Computed values

We ran r²SCAN-L on Sc2AsN (space group P4/mmm) and found that its near-Fermi-level density of states (DOS, window half-width ≈ 0.4 eV) is 0.085 states/eV per atom.
When Ba4Mg3ZnAl2 (space group Cm) is calculated with r²SCAN+SOC, the near-Fermi-level density of states (DOS, window half-width ≈ 0.4 eV) is 0.696 states/eV per atom and the formation energy referenced to the Immm phases of Ba2Zn2Al and Ba2Mg2Al is 12.69 meV per atom.